According to r²SCAN on r²SCAN+rVV10 geometries, a surface Ti atom (bonded to 5 O, and to Cl of the adsorbate; 0.7 Å below the adsorbate-free surface's top heavy atom) beside reacted SiH2Cl2 (split into ClH2Si (on O and Ti) and Cl (on Ti)) on pristine (101) facet of anatase TiO2 (coverage 0.86 per nm²) (remark: other products may be lower; less sure, as electrons probably drifted into a level that the hole pulls down) has a Bader charge on Ti in the core-hole state, including the charge of the hole of 2.06 e.